DFT results

Q: What does HSE06 give for MgGaAlS3Se [No. 8]?
A: The optical transition energy (median) is 7.499 eV.